Computed values

Crystal	Functional	Remark	Result
P6$_{3}$/mmc MoTe$_{2}$ (0001) covered by P4/nmm PbBrF (001)	r²SCAN+rVV10	-	work of separation 0.243 J/m²; smallest cross-interface atomic separation 3.80 Å; interfacial dipole -0.0475 eV
film of Pt (111) on lithiophosphate-structured Li$_{3}$PO$_{4}$ (110)	r²SCAN+rVV10 with HSE06 band edges	-	φ$_{Bn}$ 5.23 eV
Im-3m Li(111) on P63/mmc Zr2InN(0001)	r²SCAN+rVV10	-	work of separation 1.87 J/m²; smallest cross-interface atomic separation 2.84 Å; work function difference (Li minus Zr$_{2}$InN) -1.66 eV
Pm-3m ScAl3(100) on P42/mnm TiO2(100)	r²SCAN+rVV10 with HSE06 band edges	this method failed a lab check: a barrier's change between two metals on one substrate	φ$_{Bn}$ 0.466 eV; φ$_{Bp}$ 2.91 eV
I4/mmm OsAl$_{2}$ (001) covered by Fm$\bar{3}$m Pt (100)	r²SCAN+rVV10	this method failed a lab check: work of separation	work of separation 5.43 J/m²
P$\bar{1}$ In$_{4}$Sn$_{3}$O$_{12}$ (100) covered by I$\bar{4}$2d CuGaS$_{2}$ (110), lattice match 2	r²SCAN+rVV10	-	work of separation 0.940 J/m²; smallest cross-interface atomic separation 1.87 Å; interfacial dipole 0.459 eV
bilayer of LaOBr	r²SCAN+rVV10	this method failed a lab check: normal stiffness	interlayer normal stiffness 56.0 GPa/nm
Pbcn Mo2C(101) on I4/mcm RbN3(100)	r²SCAN+rVV10	this method failed a lab check: work of separation	work of separation 1.07 J/m²